DFT results

crystal & space group & system & theory & remark & result \\
\hline
Au3Pd & Pm-3m & on the lattice of Au3Cu & DFT (LDA) & doubtful & density of states N(E) averaged over approximately E$_{F}$ ± 0.2 eV 0.309 states/eV per atom \\
fluorite-type AuIn$_{2}$ & - & +2% uniaxial strain along [110], other dimensions held & DFT-PBEsol & - & density of states N(E) averaged over approximately E$_{F}$ ± 0.2 eV 0.351 states/eV per atom; mean magnitude of the group velocity on the Fermi surface 11.32 10⁵ m/s; direction-averaged Drude plasma frequency 7.277 eV; mean ρ$_{0}$ × λ over crystal directions 11.46 10⁻¹⁶ Ω m²; energy difference ΔE with respect to the unstrained lattice 2.792 meV/atom; uniaxial stress σ (positive in tension) 1.870 GPa \\
tetragonal Nb$_{2}$Si$_{2}$C$_{3}$ & I4/mmm, No. 139 & - & optB88-vdW & - & density of states N(E) averaged over approximately E$_{F}$ ± 0.2 eV 0.507 states/eV per atom \\
TaWSi & P3m1 & on the lattice of TaNbSi & DFT-PBEsol & - & density of states N(E) averaged over approximately E$_{F}$ ± 0.2 eV 0.541 states/eV per atom; mean magnitude of the group velocity on the Fermi surface 5.822 10⁵ m/s; direction-averaged Drude plasma frequency 5.565 eV; bare in-plane plasma frequency ω$_{p}$,ab 5.509 eV; intraband plasma frequency ω$_{p}$ (E ∥ c) 5.676 eV; mean ρ$_{0}$ × λ over crystal directions 10.03 10⁻¹⁶ Ω m² \\
tetragonal PdNiSi$_{4}$ & P4/mmm, No. 123 & on the lattice of CoNiSi4 & DFT-PBEsol & - & density of states N(E) averaged over approximately E$_{F}$ ± 0.2 eV 0.263 states/eV per atom; direction-averaged Drude plasma frequency 4.790 eV; bare in-plane plasma frequency ω$_{p}$,ab 4.631 eV; intraband plasma frequency ω$_{p}$ (E ∥ c) 5.094 eV; mean ρ$_{0}$ × λ over crystal directions 16.29 10⁻¹⁶ Ω m²; in-plane ρλ product 17.86 10⁻¹⁶ Ω m² \\
beta-tin germanium & - & - & DFT-r2SCAN & - & density of states N(E) averaged over approximately E$_{F}$ ± 0.2 eV 0.357 states/eV per atom; mean magnitude of the group velocity on the Fermi surface 14.35 10⁵ m/s \\
NbSiC2 & P-4m2 & - & DFT-r2SCAN & - & density of states N(E) averaged over approximately E$_{F}$ ± 0.2 eV 0.670 states/eV per atom; mean magnitude of the group velocity on the Fermi surface 3.345 10⁵ m/s; direction-averaged Drude plasma frequency 4.614 eV; bare in-plane plasma frequency ω$_{p}$,ab 4.938 eV; intraband plasma frequency ω$_{p}$ (E ∥ c) 3.887 eV; mean ρ$_{0}$ × λ over crystal directions 9.918 10⁻¹⁶ Ω m² \\
trigonal Hf$_{2}$ZrC$_{2}$N & P3m1, No. 156 & - & DFT-r2SCAN & - & density of states N(E) averaged over approximately E$_{F}$ ± 0.2 eV 0.153 states/eV per atom; Hill shear modulus 194.7 GPa; Young's modulus (Voigt–Reuss–Hill average) 464.0 GPa; elastic modulus C$_{11}$ 511.4 GPa; elastic modulus C$_{12}$ 121.0 GPa; elastic modulus C$_{13}$ 123.1 GPa \\
tetragonal TiTaRe$_{2}$ & P4mm, No. 99 & - & DFT-PBEsol & - & density of states N(E) averaged over approximately E$_{F}$ ± 0.2 eV 0.494 states/eV per atom; mean magnitude of the group velocity on the Fermi surface 5.546 10⁵ m/s; Hill shear modulus 112.5 GPa; Young's modulus (Voigt–Reuss–Hill average) 295.1 GPa; elastic modulus C$_{11}$ 407.2 GPa; elastic modulus C$_{12}$ 198.9 GPa \\
stumpflite (PtSb) & - & - & DFT-r2SCAN & - & density of states N(E) averaged over approximately E$_{F}$ ± 0.2 eV 0.429 states/eV per atom; mean magnitude of the group velocity on the Fermi surface 8.105 10⁵ m/s; Hill shear modulus 34.48 GPa; Young's modulus (Voigt–Reuss–Hill average) 95.46 GPa; elastic modulus C$_{11}$ 180.5 GPa; elastic modulus C$_{12}$ 116.6 GPa \\
C15 HfNi$_{2}$ & Fd$\bar{3}$m, No. 227 & - & WC & - & density of states N(E) averaged over approximately E$_{F}$ ± 0.2 eV 0.646 states/eV per atom \\
hcp Mg & P63/mmc & +1.5% biaxial strain in the (0001) plane & DFT-PBEsol & - & density of states N(E) averaged over approximately E$_{F}$ ± 0.2 eV 0.434 states/eV per atom; mean magnitude of the group velocity on the Fermi surface 9.254 10⁵ m/s; direction-averaged Drude plasma frequency 7.719 eV; bare in-plane plasma frequency ω$_{p}$,ab 7.626 eV; intraband plasma frequency ω$_{p}$ (E ∥ c) 7.902 eV; mean ρ$_{0}$ × λ over crystal directions 9.498 10⁻¹⁶ Ω m² \\
tetragonal ZrTa$_{2}$C$_{3}$ & I4/mmm, No. 139 & - & DFT-r2SCAN & - & density of states N(E) averaged over approximately E$_{F}$ ± 0.2 eV 0.287 states/eV per atom; direction-averaged Drude plasma frequency 6.827 eV; bare in-plane plasma frequency ω$_{p}$,ab 6.719 eV; intraband plasma frequency ω$_{p}$ (E ∥ c) 7.037 eV; mean ρ$_{0}$ × λ over crystal directions 9.157 10⁻¹⁶ Ω m²; in-plane ρλ product 9.380 10⁻¹⁶ Ω m² \\
trigonal MoNbSi & P3m1, No. 156 & on the lattice of TaNbSi & DFT-r2SCAN & - & density of states N(E) averaged over approximately E$_{F}$ ± 0.2 eV 0.614 states/eV per atom; mean magnitude of the group velocity on the Fermi surface 5.710 10⁵ m/s; direction-averaged Drude plasma frequency 5.634 eV; bare in-plane plasma frequency ω$_{p}$,ab 5.746 eV; intraband plasma frequency ω$_{p}$ (E ∥ c) 5.402 eV; mean ρ$_{0}$ × λ over crystal directions 9.523 10⁻¹⁶ Ω m² \\
orthorhombic barium monosilicide & Cmcm, No. 63 & - & DFT-PBEsol & - & density of states N(E) averaged over approximately E$_{F}$ ± 0.2 eV 0.337 states/eV per atom; direction-averaged Drude plasma frequency 2.015 eV; mean ρ$_{0}$ × λ over crystal directions 50.14 10⁻¹⁶ Ω m² \\
hexagonal TiV$_{2}$CN$_{2}$ & P$\bar{6}$m2, No. 187 & - & DFT-PBEsol & - & density of states N(E) averaged over approximately E$_{F}$ ± 0.2 eV 0.732 states/eV per atom; near-E$_{F}$ spin polarization -8.58 %; Hill shear modulus 200.1 GPa; Young's modulus (Voigt–Reuss–Hill average) 491.9 GPa; elastic modulus C$_{11}$ 553.6 GPa; elastic modulus C$_{12}$ 184.2 GPa \\